Compound, Space group, Case, Functional, Remark, Energy of substitution [eV]
Ba₃SrTa₂O₉, "P3̄m1, #164", "S-on-O substitution (S_O) (6-fold site), 1 of 27 replaced", MACE-MPA-0 (machine-learned potential), -, 3.15
CsTi5Se8, C2/m, "Bi substituting for Se (site 3 of 4), 1 in 16", r2SCAN meta-GGA, -, 2.63
Mg₂AgF₅, "Cmcm, #63", "O-on-F substitution (O_F) (site 3 of 3), 1 of 30 replaced", r2SCAN meta-GGA, -, 3.13
CuNO₃, "R3̄c, #167", "Ag-on-Cu substitution (Ag_Cu), 1 of 8 replaced", WC, doubtful: it includes the strain energy of another functional's geometry, 0.44
InAl₅P₄Sb₂, "P3m1, #156", "Te-on-Sb substitution (Te_Sb) (next to 1 Al and 3 In), 1 of 6 replaced", DFT-LDA, doubtful: it includes the strain energy of another functional's geometry, -0.13
HgTeSe₂, -, "As-on-Se substitution (As_Se) in a sheet, 1 of 24 replaced", SevenNet-0 (machine-learned potential), -, 0.36
ScMnCo₂C, "P2/m, #10", "Fe-on-Co substitution (Fe_Co), 1 of 12 replaced", PET-OMat-S (machine-learned potential), -, 0.12
GaAl₂Sb₃, "P2, #3", "Pb-on-Ga substitution (Pb_Ga), 1 of 4 replaced", PET-OMAD-S (machine-learned potential), -, 0.88
LaAu5Ga2Sn, P4/mmm, "Zn substituting for Ga, 1 in 8", DFT-LDA, doubtful: it includes the strain energy of another functional's geometry, 0.35
CsPbBr3, Cmcm, "S substituting for Br (4-fold site), 1 in 18", HSE06 hybrid DFT, doubtful: it includes the strain energy of another functional's geometry, 2.86
FeGa3, P42/mnm, "Mn substituting for Fe, 1 in 8", GGA-PBEsol, -, 0.57
antiperovskite Ba3SnO, Pm-3m, "Te substituting for Sn, 1 in 7", r2SCAN+D3(BJ), -, -1.14
Ir₇Rh₃, "P1̄, #2", "Fe-on-Rh substitution (Fe_Rh) (next to 12 Ir), 1 of 9 replaced", GGA-PBEsol, -, -0.10
Sr₄Mg₃, "Cmmm, #65", "Li-on-Mg substitution (Li_Mg), 1 of 12 replaced", vdW-DF-C09, doubtful: it includes the strain energy of another functional's geometry, 0.16
Cd2Zn2SSe3, Amm2, "Al substituting for Cd, 1 in 8", DFT-LDA, doubtful: it includes the strain energy of another functional's geometry, 0.11
SrMg₆Ge₂, "P4/mmm, #123", "Si-on-Ge substitution (Si_Ge), 1 of 8 replaced", PBEsol+D3(BJ), doubtful: it includes the strain energy of another functional's geometry, 0.34
Ca₅SbP₂, "Fmmm, #69", "Te-on-P substitution (Te_P), 1 of 8 replaced", HSE06 hybrid DFT, -, -0.11
TaNb₂MoC₂, "P3m1, #156", "Sn-on-Ta substitution (Sn_Ta), 1 of 4 replaced", r2SCAN+rVV10, -, 3.07
V₃B₂, "P4/mbm, #127", "Pb-on-vanadium substitution (Pb_V) (6-fold site), 1 of 18 replaced", r2SCAN+SOC, -, 7.16
tetradymite-type Sb2SeTe2, R-3m, "Bi substituting for Se, 1 in 7", r2SCAN+rVV10, -, 1.58
quadruple perovskite CeMn₄Cu₃O₁₂, -, "Fe-on-Cu substitution (Fe_Cu), 1 of 6 replaced", GGA-PBEsol, -, -0.30
cubic antiperovskite Ca3GeO, Pm-3m, "Sc substituting for Ca, 1 in 24", GGA-PBEsol, doubtful: a reported test of magnetic order or of stability may not show what is said of it, 0.45
AlB₂P₃, "P3m1, #156", "Se-on-P substitution (Se_P) (site 4 of 6), 1 of 18 replaced", TM, doubtful: it includes the strain energy of another functional's geometry, 0.61
Ga₅AlSb₆, "Pmm2, #25", "Pb-on-Al substitution (Pb_Al), 1 of 4 replaced", r2SCAN+SOC, doubtful: it includes the strain energy of another functional's geometry, 1.35
Na2ZnGe2Se6, Fmmm, "As substituting for Se (2-fold site), 1 in 24", GGA-PBEsol, -, 1.61
MgSnGe₂O₆, "R3, #146", "Bi-on-Ge substitution (Bi_Ge) (site 2 of 2), 1 of 8 replaced", SevenNet-l3i5 (machine-learned potential), -, 2.61
EuAu5, P6/mmm, "Sr substituting for Eu, 1 in 6", r2SCAN meta-GGA, doubtful: it includes the strain energy of another functional's geometry, 0.00
PtTe2, C2/m, "Ga substituting for Pt, 1 in 12", rVV10, -, 0.26
SrCa₃Cu₄, "P3m1, #156", "Mg-on-Ca substitution (Mg_Ca) (site 3 of 3), 1 of 12 replaced", HSE06 hybrid DFT, -, 0.50
Hf2Ti3CN4, I4mm, "P substituting for N (site 2 of 4), 1 in 20", GGA-PBEsol, -, 4.43
Pd₂AgCu₅, "I4/mmm, #139", "Ga-on-Cu substitution (Ga_Cu) (next to 2 Ag, 6 Cu and 4 Pd), 1 of 20 replaced", PET-MAD-S 1.6 (machine-learned potential), -, -0.98
Ba3NiO4, R-3c, "Zn substituting for Ni, 1 in 4", r2SCAN+rVV10, doubtful: it includes the strain energy of another functional's geometry, -1.11